Relaxed structures from a DFT study of MeOH adsorbed on bare ZrN(100)

They can include metastable forms and reference structures, such as a clean host or a free molecule. Learned potentials proposed many of the starting structures, and made any amorphous part.

A slab (CH4N52OZr52), relaxed in r2SCAN+rVV10 with the first 52 atoms held:
110
Lattice="11.6696 0 0 0 11.6696 0 0 0 24" pbc="T T F"
N 0 0 5
Zr 2.244 0.449 5
N 4.488 0.898 5
Zr 6.732 1.347 5
N 8.977 1.795 5
Zr 11.221 2.244 5
N 1.795 2.693 5
Zr 4.04 3.142 5
N 6.284 3.591 5
Zr 8.528 4.04 5
N 10.772 4.488 5
Zr 1.347 4.937 5
N 3.591 5.386 5
Zr 5.835 5.835 5
N 8.079 6.284 5
Zr 10.323 6.732 5
N 0.898 7.181 5
Zr 3.142 7.63 5
N 5.386 8.079 5
Zr 7.63 8.528 5
N 9.874 8.977 5
Zr 0.449 9.425 5
N 2.693 9.874 5
Zr 4.937 10.323 5
N 7.181 10.772 5
Zr 9.425 11.221 5
Zr 0 0 7.289
N 2.244 0.449 7.289
Zr 4.488 0.898 7.289
N 6.732 1.347 7.289
Zr 8.977 1.795 7.289
N 11.221 2.244 7.289
Zr 1.795 2.693 7.289
N 4.04 3.142 7.289
Zr 6.284 3.591 7.289
N 8.528 4.04 7.289
Zr 10.772 4.488 7.289
N 1.347 4.937 7.289
Zr 3.591 5.386 7.289
N 5.835 5.835 7.289
Zr 8.079 6.284 7.289
N 10.323 6.732 7.289
Zr 0.898 7.181 7.289
N 3.142 7.63 7.289
Zr 5.386 8.079 7.289
N 7.63 8.528 7.289
Zr 9.874 8.977 7.289
N 0.449 9.425 7.289
Zr 2.693 9.874 7.289
N 4.937 10.323 7.289
Zr 7.181 10.772 7.289
N 9.425 11.221 7.289
Zr 2.244 0.448 9.579
N 4.487 0.897 9.609
Zr 6.731 1.347 9.58
N 8.977 1.797 9.609
Zr 11.221 2.246 9.58
N 1.795 2.698 9.613
Zr 4.04 3.141 9.581
N 6.283 3.592 9.61
Zr 8.526 4.042 9.581
N 10.772 4.488 9.61
Zr 1.345 4.946 9.578
N 3.59 5.385 9.611
Zr 5.835 5.835 9.58
N 8.083 6.285 9.62
Zr 10.332 6.735 9.591
N 0.898 7.181 9.602
Zr 3.131 7.628 9.589
N 5.382 8.078 9.612
Zr 7.63 8.527 9.579
N 9.875 8.977 9.611
Zr 0.451 9.416 9.583
N 2.692 9.874 9.608
Zr 4.937 10.323 9.581
N 7.181 10.771 9.609
Zr 9.425 11.221 9.58
N 0 11.666 9.614
Zr 11.668 0.005 11.777
Zr 4.487 0.898 11.776
Zr 8.976 1.794 11.776
Zr 1.796 2.69 11.775
Zr 6.284 3.591 11.777
Zr 10.772 4.482 11.775
Zr 3.593 5.385 11.776
Zr 8.073 6.285 11.785
Zr 0.907 7.177 11.831
Zr 5.387 8.079 11.778
Zr 9.866 8.985 11.775
Zr 2.693 9.877 11.773
Zr 7.179 10.772 11.776
N 2.244 0.449 11.918
N 6.731 1.347 11.915
N 11.22 2.245 11.916
N 4.039 3.141 11.915
N 8.526 4.038 11.913
N 1.349 4.928 11.893
N 5.835 5.834 11.918
N 10.32 6.731 11.936
N 3.145 7.631 11.927
N 7.627 8.53 11.913
N 0.447 9.431 11.909
N 4.937 10.325 11.915
N 9.423 11.223 11.914
O 0.584 7.131 14.188
H 11.283 7.117 14.19
H 0.703 9.139 14.748
H 2.154 8.135 14.99
C 1.068 8.159 15.065
H 0.768 7.95 16.093

A slab (CH4N52OZr52), relaxed in r2SCAN+rVV10 with the first 52 atoms held:
110
Lattice="11.6696 0 0 0 11.6696 0 0 0 24" pbc="T T F"
N 0 0 5
Zr 2.244 0.449 5
N 4.488 0.898 5
Zr 6.732 1.347 5
N 8.977 1.795 5
Zr 11.221 2.244 5
N 1.795 2.693 5
Zr 4.04 3.142 5
N 6.284 3.591 5
Zr 8.528 4.04 5
N 10.772 4.488 5
Zr 1.347 4.937 5
N 3.591 5.386 5
Zr 5.835 5.835 5
N 8.079 6.284 5
Zr 10.323 6.732 5
N 0.898 7.181 5
Zr 3.142 7.63 5
N 5.386 8.079 5
Zr 7.63 8.528 5
N 9.874 8.977 5
Zr 0.449 9.425 5
N 2.693 9.874 5
Zr 4.937 10.323 5
N 7.181 10.772 5
Zr 9.425 11.221 5
Zr 0 0 7.289
N 2.244 0.449 7.289
Zr 4.488 0.898 7.289
N 6.732 1.347 7.289
Zr 8.977 1.795 7.289
N 11.221 2.244 7.289
Zr 1.795 2.693 7.289
N 4.04 3.142 7.289
Zr 6.284 3.591 7.289
N 8.528 4.04 7.289
Zr 10.772 4.488 7.289
N 1.347 4.937 7.289
Zr 3.591 5.386 7.289
N 5.835 5.835 7.289
Zr 8.079 6.284 7.289
N 10.323 6.732 7.289
Zr 0.898 7.181 7.289
N 3.142 7.63 7.289
Zr 5.386 8.079 7.289
N 7.63 8.528 7.289
Zr 9.874 8.977 7.289
N 0.449 9.425 7.289
Zr 2.693 9.874 7.289
N 4.937 10.323 7.289
Zr 7.181 10.772 7.289
N 9.425 11.221 7.289
N 0.001 -0.001 9.61
Zr 2.243 0.449 9.581
N 4.488 0.898 9.609
Zr 6.733 1.348 9.58
N 8.977 1.791 9.619
Zr 11.219 2.244 9.58
N 1.794 2.693 9.61
Zr 4.038 3.143 9.58
N 6.285 3.591 9.61
Zr 8.529 4.039 9.58
N 10.771 4.492 9.613
Zr 1.346 4.937 9.58
N 3.59 5.387 9.61
Zr 5.834 5.836 9.581
N 8.079 6.284 9.608
Zr 10.322 6.744 9.588
N 0.898 7.182 9.611
Zr 3.141 7.63 9.58
N 5.39 8.08 9.614
Zr 7.639 8.53 9.584
N 9.875 8.976 9.602
Zr 0.44 9.424 9.578
N 2.688 9.874 9.613
Zr 4.939 10.323 9.578
N 7.182 10.772 9.611
Zr 9.427 11.211 9.591
Zr 0.004 0.001 11.775
Zr 4.486 0.899 11.776
Zr 8.976 1.801 11.786
Zr 1.794 2.695 11.776
Zr 6.283 3.589 11.776
Zr 10.772 4.488 11.778
Zr 3.591 5.387 11.777
Zr 8.077 6.28 11.773
Zr 0.901 7.182 11.776
Zr 5.382 8.079 11.777
Zr 9.882 8.968 11.831
Zr 2.697 9.876 11.775
Zr 7.17 10.777 11.775
N 2.244 0.45 11.914
N 6.729 1.349 11.912
N 11.222 2.245 11.916
N 4.038 3.143 11.916
N 8.526 4.039 11.918
N 1.348 4.936 11.915
N 5.833 5.835 11.915
N 10.325 6.729 11.928
N 3.141 7.63 11.917
N 7.624 8.526 11.908
N 0.458 9.427 11.893
N 4.936 10.325 11.916
N 9.425 11.224 11.937
O 9.798 9.286 14.186
H 9.433 10.185 14.182
H 7.991 8.399 14.741
H 9.479 7.452 14.992
C 9.035 8.443 15.062
H 9.106 8.804 16.09

A slab (CH4N52OZr52), relaxed in r2SCAN+rVV10 with the first 52 atoms held:
110
Lattice="11.6696 0 0 0 11.6696 0 0 0 24" pbc="T T F"
N 0 0 5
Zr 2.244 0.449 5
N 4.488 0.898 5
Zr 6.732 1.347 5
N 8.977 1.795 5
Zr 11.221 2.244 5
N 1.795 2.693 5
Zr 4.04 3.142 5
N 6.284 3.591 5
Zr 8.528 4.04 5
N 10.772 4.488 5
Zr 1.347 4.937 5
N 3.591 5.386 5
Zr 5.835 5.835 5
N 8.079 6.284 5
Zr 10.323 6.732 5
N 0.898 7.181 5
Zr 3.142 7.63 5
N 5.386 8.079 5
Zr 7.63 8.528 5
N 9.874 8.977 5
Zr 0.449 9.425 5
N 2.693 9.874 5
Zr 4.937 10.323 5
N 7.181 10.772 5
Zr 9.425 11.221 5
Zr 0 0 7.289
N 2.244 0.449 7.289
Zr 4.488 0.898 7.289
N 6.732 1.347 7.289
Zr 8.977 1.795 7.289
N 11.221 2.244 7.289
Zr 1.795 2.693 7.289
N 4.04 3.142 7.289
Zr 6.284 3.591 7.289
N 8.528 4.04 7.289
Zr 10.772 4.488 7.289
N 1.347 4.937 7.289
Zr 3.591 5.386 7.289
N 5.835 5.835 7.289
Zr 8.079 6.284 7.289
N 10.323 6.732 7.289
Zr 0.898 7.181 7.289
N 3.142 7.63 7.289
Zr 5.386 8.079 7.289
N 7.63 8.528 7.289
Zr 9.874 8.977 7.289
N 0.449 9.425 7.289
Zr 2.693 9.874 7.289
N 4.937 10.323 7.289
Zr 7.181 10.772 7.289
N 9.425 11.221 7.289
N 0.001 0 9.602
Zr 2.235 0.447 9.578
N 4.484 0.897 9.613
Zr 6.734 1.346 9.579
N 8.977 1.795 9.608
Zr 11.223 2.233 9.589
N 1.796 2.692 9.611
Zr 4.04 3.142 9.581
N 6.284 3.59 9.609
Zr 8.528 4.039 9.581
N 10.773 4.484 9.613
Zr 1.346 4.938 9.58
N 3.59 5.386 9.611
Zr 5.835 5.834 9.58
N 8.08 6.283 9.61
Zr 10.324 6.733 9.579
N 0.896 7.185 9.619
Zr 3.14 7.629 9.581
N 5.385 8.079 9.609
Zr 7.63 8.528 9.58
N 9.874 8.977 9.611
Zr 0.447 9.434 9.591
N 2.693 9.874 9.61
Zr 4.936 10.323 9.579
N 7.185 10.772 9.614
Zr 9.435 11.223 9.583
Zr 0.005 0.009 11.831
Zr 4.491 0.898 11.775
Zr 8.973 1.796 11.772
Zr 1.797 2.695 11.777
Zr 6.284 3.59 11.776
Zr 10.771 4.489 11.778
Zr 3.59 5.387 11.777
Zr 8.079 6.281 11.777
Zr 0.897 7.176 11.786
Zr 5.387 8.078 11.776
Zr 9.866 8.969 11.776
Zr 2.699 9.874 11.775
Zr 7.176 10.771 11.777
N 2.253 0.452 11.893
N 6.733 1.347 11.918
N 11.22 2.248 11.927
N 4.04 3.142 11.915
N 8.526 4.04 11.915
N 1.347 4.938 11.918
N 5.834 5.834 11.916
N 10.32 6.73 11.913
N 3.143 7.629 11.914
N 7.628 8.526 11.914
N 0.45 9.423 11.936
N 4.937 10.322 11.916
N 9.419 11.219 11.909
H 0.051 10.406 14.211
O 0.044 11.376 14.19
H 9.706 11.522 14.744
H 10.723 1.298 14.964
C 10.689 0.214 15.057
H 10.892 11.598 16.09

A slab (CH4N52OZr52), relaxed in r2SCAN+rVV10 with the first 52 atoms held:
110
Lattice="11.6696 0 0 0 11.6696 0 0 0 24" pbc="T T F"
N 0 0 5
Zr 2.244 0.449 5
N 4.488 0.898 5
Zr 6.732 1.347 5
N 8.977 1.795 5
Zr 11.221 2.244 5
N 1.795 2.693 5
Zr 4.04 3.142 5
N 6.284 3.591 5
Zr 8.528 4.04 5
N 10.772 4.488 5
Zr 1.347 4.937 5
N 3.591 5.386 5
Zr 5.835 5.835 5
N 8.079 6.284 5
Zr 10.323 6.732 5
N 0.898 7.181 5
Zr 3.142 7.63 5
N 5.386 8.079 5
Zr 7.63 8.528 5
N 9.874 8.977 5
Zr 0.449 9.425 5
N 2.693 9.874 5
Zr 4.937 10.323 5
N 7.181 10.772 5
Zr 9.425 11.221 5
Zr 0 0 7.289
N 2.244 0.449 7.289
Zr 4.488 0.898 7.289
N 6.732 1.347 7.289
Zr 8.977 1.795 7.289
N 11.221 2.244 7.289
Zr 1.795 2.693 7.289
N 4.04 3.142 7.289
Zr 6.284 3.591 7.289
N 8.528 4.04 7.289
Zr 10.772 4.488 7.289
N 1.347 4.937 7.289
Zr 3.591 5.386 7.289
N 5.835 5.835 7.289
Zr 8.079 6.284 7.289
N 10.323 6.732 7.289
Zr 0.898 7.181 7.289
N 3.142 7.63 7.289
Zr 5.386 8.079 7.289
N 7.63 8.528 7.289
Zr 9.874 8.977 7.289
N 0.449 9.425 7.289
Zr 2.693 9.874 7.289
N 4.937 10.323 7.289
Zr 7.181 10.772 7.289
N 9.425 11.221 7.289
N 0 0 9.61
Zr 2.243 0.458 9.578
N 4.488 0.897 9.611
Zr 6.733 1.347 9.58
N 8.981 1.797 9.62
Zr 11.23 2.246 9.591
N 1.796 2.692 9.602
Zr 4.029 3.139 9.589
N 6.28 3.59 9.612
Zr 8.528 4.038 9.579
N 10.773 4.489 9.611
Zr 1.348 4.928 9.584
N 3.59 5.386 9.608
Zr 5.834 5.835 9.581
N 8.079 6.283 9.609
Zr 10.323 6.733 9.58
N 0.898 7.177 9.614
Zr 3.142 7.629 9.579
N 5.385 8.079 9.609
Zr 7.629 8.528 9.58
N 9.874 8.978 9.609
Zr 0.449 9.427 9.579
N 2.692 9.879 9.613
Zr 4.937 10.322 9.581
N 7.181 10.773 9.61
Zr 9.424 11.223 9.581
Zr 4.49 0.896 11.776
Zr 8.97 1.796 11.785
Zr 1.805 2.689 11.831
Zr 6.284 3.591 11.778
Zr 10.764 4.497 11.775
Zr 3.591 5.389 11.773
Zr 8.076 6.284 11.776
Zr 0.896 7.186 11.777
Zr 5.385 8.079 11.776
Zr 9.873 8.975 11.776
Zr 2.693 9.872 11.775
Zr 7.182 10.772 11.777
Zr 0 11.664 11.775
N 2.247 0.44 11.893
N 6.733 1.346 11.918
N 11.218 2.243 11.936
N 4.043 3.143 11.927
N 8.525 4.042 11.913
N 1.345 4.943 11.909
N 5.835 5.837 11.915
N 10.321 6.734 11.914
N 3.142 7.63 11.918
N 7.629 8.529 11.916
N 0.448 9.426 11.916
N 4.937 10.322 11.915
N 9.424 11.22 11.913
H 0.508 2.623 14.18
O 1.478 2.643 14.187
H 1.582 4.654 14.739
H 3.034 3.656 15.004
C 1.947 3.676 15.065
H 1.635 3.472 16.09

A slab (CH4N52OZr52), relaxed in rev-vdW-DF2 with the first 52 atoms held:
110
Lattice="11.6754 0 0 0 11.6754 0 0 0 24.012" pbc="T T F"
N 0 0 5.003
Zr 2.245 0.449 5.003
N 4.49 0.898 5.003
Zr 6.735 1.348 5.003
N 8.982 1.796 5.003
Zr 11.227 2.245 5.003
N 1.796 2.694 5.003
Zr 4.042 3.144 5.003
N 6.287 3.593 5.003
Zr 8.532 4.042 5.003
N 10.777 4.49 5.003
Zr 1.348 4.939 5.003
N 3.593 5.389 5.003
Zr 5.838 5.838 5.003
N 8.083 6.287 5.003
Zr 10.328 6.735 5.003
N 0.898 7.185 5.003
Zr 3.144 7.634 5.003
N 5.389 8.083 5.003
Zr 7.634 8.532 5.003
N 9.879 8.982 5.003
Zr 0.449 9.43 5.003
N 2.694 9.879 5.003
Zr 4.939 10.328 5.003
N 7.185 10.777 5.003
Zr 9.43 11.227 5.003
Zr 0 0 7.293
N 2.245 0.449 7.293
Zr 4.49 0.898 7.293
N 6.735 1.348 7.293
Zr 8.982 1.796 7.293
N 11.227 2.245 7.293
Zr 1.796 2.694 7.293
N 4.042 3.144 7.293
Zr 6.287 3.593 7.293
N 8.532 4.042 7.293
Zr 10.777 4.49 7.293
N 1.348 4.939 7.293
Zr 3.593 5.389 7.293
N 5.838 5.838 7.293
Zr 8.083 6.287 7.293
N 10.328 6.735 7.293
Zr 0.898 7.185 7.293
N 3.144 7.634 7.293
Zr 5.389 8.083 7.293
N 7.634 8.532 7.293
Zr 9.879 8.982 7.293
N 0.449 9.43 7.293
Zr 2.694 9.879 7.293
N 4.939 10.328 7.293
Zr 7.185 10.777 7.293
N 9.43 11.227 7.293
N 0.001 -0.001 9.615
Zr 2.245 0.45 9.583
N 4.491 0.898 9.614
Zr 6.737 1.348 9.582
N 8.981 1.792 9.624
Zr 11.225 2.245 9.582
N 1.795 2.694 9.615
Zr 4.041 3.144 9.582
N 6.287 3.593 9.615
Zr 8.533 4.041 9.582
N 10.777 4.494 9.618
Zr 1.347 4.939 9.582
N 3.592 5.389 9.615
Zr 5.837 5.838 9.582
N 8.083 6.287 9.613
Zr 10.327 6.747 9.59
N 0.898 7.185 9.617
Zr 3.143 7.634 9.582
N 5.392 8.084 9.619
Zr 7.643 8.534 9.586
N 9.88 8.98 9.606
Zr 0.44 9.428 9.581
N 2.69 9.879 9.618
Zr 4.941 10.329 9.58
N 7.185 10.777 9.616
Zr 9.432 11.217 9.592
Zr 0.004 0.002 11.78
Zr 4.488 0.899 11.782
Zr 8.98 1.802 11.791
Zr 1.795 2.696 11.782
Zr 6.286 3.591 11.782
Zr 10.777 4.49 11.784
Zr 3.592 5.389 11.783
Zr 8.081 6.283 11.778
Zr 0.901 7.185 11.782
Zr 5.385 8.083 11.783
Zr 9.886 8.973 11.835
Zr 2.698 9.88 11.781
Zr 7.174 10.782 11.781
N 2.245 0.45 11.915
N 6.732 1.349 11.913
N 11.227 2.246 11.916
N 4.041 3.144 11.916
N 8.531 4.041 11.918
N 1.348 4.939 11.916
N 5.836 5.838 11.916
N 10.329 6.732 11.928
N 3.143 7.634 11.917
N 7.628 8.53 11.91
N 0.458 9.432 11.895
N 4.938 10.33 11.917
N 9.43 11.23 11.937
O 9.806 9.307 14.201
H 9.44 10.218 14.199
H 8.005 8.404 14.799
H 9.518 7.472 15.048
C 9.061 8.467 15.106
H 9.14 8.85 16.134

A slab (CH4N52OZr52), relaxed in vdW-DF2 with the first 52 atoms held:
110
Lattice="11.9497 0 0 0 11.9497 0 0 0 24.576" pbc="T T F"
N 0 0 5.12
Zr 2.298 0.46 5.12
N 4.596 0.92 5.12
Zr 6.894 1.379 5.12
N 9.192 1.838 5.12
Zr 11.49 2.298 5.12
N 1.838 2.758 5.12
Zr 4.137 3.217 5.12
N 6.435 3.677 5.12
Zr 8.733 4.137 5.12
N 11.03 4.596 5.12
Zr 1.379 5.056 5.12
N 3.677 5.515 5.12
Zr 5.975 5.975 5.12
N 8.273 6.435 5.12
Zr 10.571 6.894 5.12
N 0.92 7.353 5.12
Zr 3.217 7.813 5.12
N 5.515 8.273 5.12
Zr 7.813 8.733 5.12
N 10.111 9.192 5.12
Zr 0.46 9.651 5.12
N 2.758 10.111 5.12
Zr 5.056 10.571 5.12
N 7.353 11.03 5.12
Zr 9.651 11.49 5.12
Zr 0 0 7.464
N 2.298 0.46 7.464
Zr 4.596 0.92 7.464
N 6.894 1.379 7.464
Zr 9.192 1.838 7.464
N 11.49 2.298 7.464
Zr 1.838 2.758 7.464
N 4.137 3.217 7.464
Zr 6.435 3.677 7.464
N 8.733 4.137 7.464
Zr 11.03 4.596 7.464
N 1.379 5.056 7.464
Zr 3.677 5.515 7.464
N 5.975 5.975 7.464
Zr 8.273 6.435 7.464
N 10.571 6.894 7.464
Zr 0.92 7.353 7.464
N 3.217 7.813 7.464
Zr 5.515 8.273 7.464
N 7.813 8.733 7.464
Zr 10.111 9.192 7.464
N 0.46 9.651 7.464
Zr 2.758 10.111 7.464
N 5.056 10.571 7.464
Zr 7.353 11.03 7.464
N 9.651 11.49 7.464
Zr 2.298 0.46 9.813
Zr 6.896 1.379 9.813
Zr 11.488 2.298 9.812
Zr 4.136 3.218 9.812
Zr 8.734 4.135 9.811
Zr 1.378 5.055 9.813
Zr 5.973 5.976 9.813
Zr 10.569 6.908 9.823
Zr 3.216 7.813 9.812
Zr 7.823 8.736 9.817
N 10.111 9.192 9.848
Zr 0.449 9.65 9.812
Zr 5.058 10.571 9.811
Zr 9.653 11.478 9.823
N 0.001 0 9.859
N 4.596 0.919 9.858
N 9.193 1.833 9.871
N 1.836 2.758 9.859
N 6.436 3.677 9.859
N 11.03 4.6 9.864
N 3.676 5.516 9.859
N 8.272 6.435 9.855
N 0.919 7.355 9.861
N 5.52 8.274 9.866
N 2.753 10.111 9.864
N 7.354 11.031 9.861
Zr 0.004 0.004 12.074
Zr 4.593 0.92 12.076
Zr 9.192 1.842 12.089
Zr 1.837 2.76 12.076
Zr 6.434 3.674 12.076
Zr 11.03 4.595 12.08
Zr 3.678 5.516 12.077
Zr 8.269 6.428 12.068
Zr 0.924 7.354 12.075
Zr 5.511 8.274 12.079
Zr 10.115 9.189 12.135
Zr 2.762 10.113 12.076
Zr 7.342 11.037 12.079
N 2.299 0.461 12.182
N 6.891 1.381 12.18
N 11.491 2.299 12.183
N 4.136 3.218 12.183
N 8.73 4.136 12.185
N 1.38 5.055 12.183
N 5.973 5.975 12.183
N 10.571 6.892 12.2
N 3.217 7.813 12.184
N 7.808 8.73 12.176
N 0.467 9.654 12.162
N 5.053 10.573 12.184
N 9.652 11.492 12.197
O 10.055 9.451 14.552
H 9.686 10.342 14.711
H 9.955 7.544 15.302
H 8.392 8.408 15.333
C 9.467 8.495 15.501
H 9.674 8.819 16.521

A slab (CH4N52OZr52), relaxed in RPBE with the first 52 atoms held:
110
Lattice="11.7758 0 0 0 11.7758 0 0 0 24.2184" pbc="T T F"
N 0 0 5.045
Zr 2.264 0.453 5.045
N 4.529 0.906 5.045
Zr 6.793 1.359 5.045
N 9.059 1.811 5.045
Zr 11.323 2.264 5.045
N 1.811 2.717 5.045
Zr 4.077 3.171 5.045
N 6.341 3.624 5.045
Zr 8.606 4.077 5.045
N 10.87 4.529 5.045
Zr 1.359 4.982 5.045
N 3.624 5.435 5.045
Zr 5.888 5.888 5.045
N 8.152 6.341 5.045
Zr 10.417 6.793 5.045
N 0.906 7.246 5.045
Zr 3.171 7.699 5.045
N 5.435 8.152 5.045
Zr 7.699 8.606 5.045
N 9.964 9.059 5.045
Zr 0.453 9.511 5.045
N 2.717 9.964 5.045
Zr 4.982 10.417 5.045
N 7.246 10.87 5.045
Zr 9.511 11.323 5.045
Zr 0 0 7.355
N 2.264 0.453 7.355
Zr 4.529 0.906 7.355
N 6.793 1.359 7.355
Zr 9.059 1.811 7.355
N 11.323 2.264 7.355
Zr 1.811 2.717 7.355
N 4.077 3.171 7.355
Zr 6.341 3.624 7.355
N 8.606 4.077 7.355
Zr 10.87 4.529 7.355
N 1.359 4.982 7.355
Zr 3.624 5.435 7.355
N 5.888 5.888 7.355
Zr 8.152 6.341 7.355
N 10.417 6.793 7.355
Zr 0.906 7.246 7.355
N 3.171 7.699 7.355
Zr 5.435 8.152 7.355
N 7.699 8.606 7.355
Zr 9.964 9.059 7.355
N 0.453 9.511 7.355
Zr 2.717 9.964 7.355
N 4.982 10.417 7.355
Zr 7.246 10.87 7.355
N 9.511 11.323 7.355
Zr 2.264 0.453 9.668
N 4.529 0.906 9.69
Zr 6.795 1.36 9.668
N 9.059 1.808 9.698
Zr 11.322 2.264 9.668
N 1.81 2.718 9.691
Zr 4.075 3.172 9.667
N 6.341 3.624 9.691
Zr 8.606 4.077 9.667
N 10.87 4.533 9.693
Zr 1.359 4.982 9.667
N 3.623 5.436 9.691
Zr 5.887 5.889 9.667
N 8.153 6.342 9.692
Zr 10.415 6.805 9.675
N 0.905 7.248 9.693
Zr 3.17 7.699 9.667
N 5.439 8.153 9.693
Zr 7.709 8.608 9.672
N 9.964 9.057 9.697
Zr 0.443 9.509 9.667
N 2.713 9.964 9.693
Zr 4.984 10.417 9.666
N 7.248 10.87 9.691
Zr 9.513 11.313 9.68
N 0.001 11.774 9.692
Zr 0.008 0.003 11.868
Zr 4.526 0.907 11.869
Zr 9.058 1.821 11.875
Zr 1.811 2.72 11.869
Zr 6.34 3.622 11.87
Zr 10.871 4.531 11.87
Zr 3.624 5.435 11.87
Zr 8.149 6.335 11.868
Zr 0.911 7.247 11.87
Zr 5.432 8.152 11.868
Zr 9.969 9.046 11.932
Zr 2.721 9.965 11.868
Zr 7.233 10.875 11.866
N 2.264 0.454 12.031
N 6.79 1.361 12.031
N 11.324 2.267 12.033
N 4.075 3.172 12.033
N 8.604 4.076 12.036
N 1.36 4.982 12.032
N 5.886 5.888 12.032
N 10.419 6.79 12.038
N 3.17 7.699 12.034
N 7.692 8.603 12.025
N 0.463 9.512 12.007
N 4.982 10.419 12.035
N 9.51 11.331 12.059
H 9.602 10.43 14.245
O 9.942 9.528 14.424
H 8.102 8.82 15.187
C 9.161 8.912 15.474
H 9.58 7.911 15.628
H 9.249 9.487 16.408
